## GaS in bilayer form
r2SCAN+rVV10 results
remark: this method failed a lab check: work of separation
separation work: 0.24 J/m^2